Ca2Pb4Se3S3 (P2/m) | PBEsol (remark: doubtful) | average ε_∞: 10.65 | mean long-wavelength refractive index: 3.264
RbKHgTe (F-43m) | r2SCAN | wavenumber of the lowest-lying optical phonon at the Brillouin zone centre (negative if imaginary): 37.63 cm-1
C4H4N6S2 (C2/c), at 8 GPa | vdW-DF2 (remark: doubtful) | m_h* (harmonic average over directions): 2.080 m₀
Rb2AuBr7 (I4/mmm) | MS-PBEl (remark: doubtful: it includes the strain energy of another functional's geometry) | heat of formation: -0.9 eV atom⁻¹
Mn4Fe3Ni (P-4m2) | OFR2 (remark: doubtful: it includes the strain energy of another functional's geometry) | heat of formation: 0.0 eV atom⁻¹
Ba3Ga2O6 (I4/mmm) | r2SCAN | lattice constant a: 3.966 angstrom | unit cell dimension c: 21.65 angstrom | mass per unit volume: 6.315 g/cc | average distance from each atom to its closest neighbor: 2.162 angstrom | minimum first-shell distance around Ba: 2.724 angstrom | maximum distance from Ba to its first-shell neighbors: 2.854 angstrom
NiPtSi2 (Pmc21) | vdW-DF-C09 | computed band gap E_g: 0.0 eV
Fe2Co3Cu3 (P-4m2) | LDA | magnetic moment: 1.2 Bohr magnetons per atom
Al2B3P4As (R3m) | r²SCAN0 | computed lowest direct bandgap: 3.129 eV
Ga3AlP2As2 (Fmm2), under biaxial strain of +0.5% in the (100) plane | MS2 | E_strained − E_unstrained: 0.596 meV/atom | average in-plane stress (tensile positive): 0.875 GPa
Cs6GaBAs4 (C2) | HSE06 | computed lowest direct bandgap: 2.011 eV
Cd3Zn3S2Te4 (P3m1) | PET-OMat-S (machine-learned potential) | wavenumber of the lowest-lying optical phonon at the Brillouin zone centre (negative if imaginary): 22.33 cm-1
CuAgSb2N4 (I-4) | MACE-MPA-0 (machine-learned potential) | atomic volume: 15 Å3/atom
Sn3PtS2Se6 (P2/m) | HSE06+D3 | mass per unit volume: 6.133 g/cc | average distance from each atom to its closest neighbor: 2.576 angstrom | lattice constant a: 6.459 angstrom | unit cell dimension b: 3.729 angstrom | unit cell dimension c: 12.25 angstrom | conventional unit-cell parameter β: 91.12 degrees
PdNi2 (P-3m1), under biaxial strain of -0.75% in the (0001) plane | PET-OMat-S (machine-learned potential) | atomic volume: 12 Å3/atom
CaAu2Si2 (I4/mmm) | revTPSS (remark: doubtful: it includes the strain energy of another functional's geometry) | heat of formation: -0.5 eV atom⁻¹